Computed values

low-density amorphous InGaZnO₄ (4.75 g/cm³), In atom (with a share of the trapped electrons; neighbours O at 2.09, 2.15 and 2.18 Å; nearest metal Zn at 2.79 Å; 1.62 Å from the defect) at an O vacancy (charge 0; the missing O was bonded to 1 In, 1 Ga and 1 Zn; nearest metals In at 1.6 Å, Ga at 1.7 Å, Zn at 1.8 Å, In at 3.7 Å and Zn at 4.0 Å) by r²SCAN (remark: such values missed their lab check, which had only other elements; a learned potential made the glass; the sign means little, as η is near 1) -> quadrupole coupling C_Q of ¹¹⁵In -353 MHz, field-gradient asymmetry η 0.99